| compound | space group | system | measured | theory | remark | result |
|---|---|---|---|---|---|---|
| CdZnSSe | P3m1 | (11-20) surface, 6.1 Å film | - | DFT (PBE) | - | VBM depth below vacuum 5.95 eV |
| AlInGa2O6 | Cm | - | - | SevenNet-l3i5 (machine-learned potential) | - | polycrystalline shear modulus in the Voigt-Reuss-Hill approximation 47.49 GPa; aggregate Young's modulus Y (VRH) 128.1 GPa; highest Γ-point phonon frequency of the simulation cell 758.3 cm-1; enthalpy of mixing ΔH_mix from the Cm end members InGaO3 and AlGaO3 54.37 meV/atom |
| TaTiAl8 (110) | P2/m | t_film = 10.2 Å | - | DFT (r2SCAN) | doubtful: it includes the strain energy of another functional's geometry | surface energy γ 1.43 J m-2 |
| Mg2Cd2Se3Te | P3m1 | - | - | HSE06@PBE | - | computed direct band gap 1.644 eV |
| NaGeN (11-20) | P63mc | t_film = 6.2 Å | - | PET-OMat-S (machine-learned potential) | - | surface energy γ 0.70 J m-2 |
| NbSnPtSe6 | - | two-dimensional structure | - | PET-MAD-S 1.6 (machine-learned potential) | - | E_form -0.53 eV atom⁻¹ |
| 3R-TaS2 | R3m | sheet, 2 layers | - | DFT (PBE) | - | density of states N(E) averaged over approximately E_F ± 0.2 eV 0.727 states/eV per atom |
| zinc-blende ZnSe | F-43m | Ga substituting for Zn, 1 in 16 | - | DFT (LDA) | doubtful: it includes the strain energy of another functional's geometry | substitutional energy 1.41 eV |
| Sc2TiSiO7 | Cm | neutral V_{O} (site 4 of 5), simulation box of 33 atoms | - | DFT (PBE) | - | computed widest band gap in the vicinity of the Fermi level 2.790 eV; computed HOMO-LUMO gap 1.071 eV |
| Mg2SnSiN4 | I-4 | (100) surface, 9.4 Å film | - | DFT (PBEsol) | - | VBM depth below vacuum 5.21 eV |
| GeSi2C2Sn | I-4m2 | - | - | DFT (r2SCAN) | doubtful: it includes the strain energy of another functional's geometry | E_form 0.43 eV atom⁻¹ |
| 2H-SiC | P63mc | (10-10) surface, 8.0 Å film, hydrogen-capped | bulk SiC (cubic, F-43m): smallest direct gap 6.0 eV (300 K) | DFT (PBE) | - | computed direct band gap 3.144 eV |